DFT results

We ran vdW-DF-C09 on Cd6Se3TeS2 (Cm) (remark: doubtful: it includes the strain energy of another functional's geometry) and found that its mixing enthalpy with respect to R3m Cd2SeTe and R3m Cd2SeS is -2.466 meV/atom.